hexagonal lanthana (#164), Zr on the La site neighboring an O-site vacancy, charge 0, spin 1/2, on the O site with 4 La at a mean 2.39 Å, about Cs symmetry, nucleus: La with 7 O at 2.36 to 2.69 Å, 5.85 Å from the atom with the most spin; DD-PBE0 on HSE06 geometries (remark: hardly checked against measurements for such a metal; this charge is never the stable one; the orbital term is left out, and may be large; the isotropic part lacks core polarization); ¹³⁹La Fermi contact hyperfine coupling 8.27 MHz; axial component T of the ¹³⁹La A-tensor (A∥ = a_iso + 2T) 1.22 MHz